cyclo[CH2CH2CH2CH2CH] adsorbed on Ir(100); rev-vdW-DF2; adsorbate net charge from Bader charge analysis 0.04 e; work function shift on adsorption at 1 adsorbate per 1.19 nm² -0.89 eV; highest-frequency harmonic mode of the adsorbate 3005 1/cm
Rh(cod)Cp adsorbed on Rh(211) precovered with 1.1 (Cp) per nm², 1.78 nm² cell, cod: 1,5-cyclooctadiene; rev-vdW-DF2; adsorbate net charge from Bader charge analysis -0.32 e; Δφ on adsorption -0.50 eV; highest-frequency harmonic mode of the adsorbate 3040 1/cm
NO on Mo(110) with 4.5 preadsorbed N(CH3)2 per nm², 1.12 nm² cell; rev-vdW-DF2 (remark: the layer rearranges into a higher form than its reference, and a lower one may exist); adsorbate net charge from Bader charge analysis -1.41 e; Δφ on adsorption 0.11 eV; highest-frequency harmonic mode of the adsorbate 818 1/cm